First-principles data

crystal	space group	functional	static index of refraction (electronic only)	electronic dielectric constant	RI at 589 nm	long-wavelength birefringence	birefringence Δn at 589 nm	optical absorption edge at 1 μm⁻¹ (direct transitions only) [eV]
La3AlVS7	P63	r²SCAN shifted to the HSE06 gap	2.44	5.97	2.58	0.005	0.023	2.88